DFT results

formula	system	theory	remark	result
alpha-quartz SiO₂	Si interstitial, total magnetization (μB): 0 for q = +4, 1 for q = +3, metastable minimum for q = +3	HSE06	one charge is never the lowest (negative U); an unsure charge correction; the carrier changes its orbital on the way; one vibration describes it poorly; such barriers missed their lab check, and real ones can be far lower	hole capture barrier Eb (classical, CCD, initial charge state q = +3) 0.02 eV
non-crystalline InGaZnO₄ formed by cooling at 270 kelvin per picosecond	hydroxyl's O at interstitial H (charge +1)	LAK with a full core hole on r²SCAN geometries	such values missed their lab check; a learned potential made the glass; some sites include a lasting rearrangement of the glass	O K-edge XANES onset energy shift with respect to the same atom in the defect-free host, averaged over the 3 sites where the absorber is bonded to 2 In and 1 Zn 2.13 eV; O K-edge XANES onset energy shift with respect to the same atom in the defect-free host, averaged over the 3 sites where the absorber is bonded to 1 In and 1 Ga 2.12 eV; shift of the onset of the O K-edge absorption (relative to the same atom without the defect, mean over the 3 sites where it's bonded to 1 In, 1 Ga and 1 Zn) 1.78 eV; site-averaged oxygen K-edge X-ray absorption centroid shift (16 sites, each referenced to the same atom without the defect) 1.02 eV; O K-edge XANES centroid shift vs. the same atom without the defect (min of 16 sites) 0.34 eV; first-moment (centroid) shift ΔE of the O K-edge absorption versus the same atom in the defect-free host, highest of 16 sites 1.57 eV
CH₄ on the (321) surface of molybdenum	-	rev-vdW-DF2	this method missed its lab check	chemisorption or physisorption energy (negative if bound) -0.23 eV
fluorinated (1̄11) surface of monoclinic HfO₂ with 18.3 F atoms per nm²	ligand transfer F* + GeCl4 → Cl* + GeFCl3, which hands Cl to a top Hf atom (originally bonded to 5 F and 3 O), in-plane supercell area: 1.31 nm2	RPBE//r²SCAN+rVV10	r2SCAN+rVV10 missed its lab check on barriers; other bonds change too; the product has a lower form; the starting site has a lower form; the surface is metastable, as it has a lower form	overall energy barrier, desorption included (largest energy rise from any state to any later state) 1.94 eV
Co(PF3) adsorbed on Co(0001)	-	RPBE//rev-vdW-DF2	the same calculation in rev-vdW-DF2 missed its lab check; a bond is so stretched that an adsorbate may be little more than its pieces; a ligand is bound by another atom than usual; some starts fell apart, so it may be short-lived	formation energy referenced to solid Co and gas-phase HF, PH₃ and H₂ -0.73 eV
hydroxylated monoclinic ZrO₂(1̄11) with 4.5 bridging OH nm⁻²	reaction MoCl5 → MoCl4* + Cl*, 1.33 nm² periodic slab model	HSE06-D3(BJ)//r²SCAN+rVV10	not checked against measurements; other bonds change too	E(adsorbed products) − E(separated reactants) -4.10 eV
AlHCl₂ on the (0001) surface of ruthenium	-	RPBE//rev-vdW-DF2	the same calculation in rev-vdW-DF2 missed its lab check on binding energies	harmonic Gibbs free energy of adsorption at 10 Pa and 200 °C -0.77 eV; harmonic Gibbs free energy of adsorption at 10 Pa and 300 °C -0.51 eV; harmonic Gibbs free energy of adsorption at 10 Pa and 400 °C -0.26 eV
transition state 2 for aqueous-phase rupture of the Sn–O bond by F⁻ in a Sn(OH)₃-OSn(OH)₃ cluster representing SnO₂	3 further explicit waters, etchant at 1 mol/L, a path on which the metal first binds the new group; at this point: Sn-O breaks	B3LYP-D4/C-PCM	-	Sn–O distance to the leaving group 2.887 Å; imaginary frequency magnitude 106 cm-1
thin melt-quenched SiOCH film on fcc Ir(111)	layer coverage 55 nm⁻², mean over 2 configurations, surface supercell area 102 Å²	r²SCAN	a learned potential made the layer	mean Ir–C bond distance across the interface between added atoms and substrate 2.00 Å; mean Ir–H bond distance across the interface between added atoms and substrate 1.71 Å; mean Ir–Si bond distance across the interface between added atoms and substrate 2.47 Å
a free-standing (010) film of 6 cation layers cut from monoclinic (P21/c) Hf0.5Zr0.5O2	Hf and Zr in alternate planes, with 1 HCl taken up on each face per 27 Å² cell	r²SCAN+rVV10	not checked against measurements; sensitive to the arrangement of H	average bond length in cation layer 1 from the surface with the higher vacuum level 2.169 Å; average bond length in cation layer 2 from the surface with the higher vacuum level 2.130 Å; average bond length in cation layer 3 from the surface with the higher vacuum level 2.134 Å; average bond length in cation layer 4 from the surface with the higher vacuum level 2.134 Å; average bond length in cation layer 5 from the surface with the higher vacuum level 2.130 Å; average bond length in cation layer 6 from the surface with the higher vacuum level 2.169 Å
otherwise hydrogen-terminated Si(110) surface	band of the antisymmetric Ge-H stretch of GeH3 bonded to Si (one mode per cell) at the reacting site before the step GeH3* → GeH* + H2(g) (at two bonded surface atoms (Si-GeH3 and Si-H)), slab model with a cell area of 1.3 nm²	rev-vdW-DF2	not checked against measurements	infrared intensity I⊥ (per cell, field perpendicular to the surface plane) 0.0 km/mol
gaseous Mo(OMe)⁻	quintet, anion of: methoxomolybdenum	r²SCAN-D4//ωB97X-D3(BJ)	-	ΔE_elec (septet minus quintet) 0.03 eV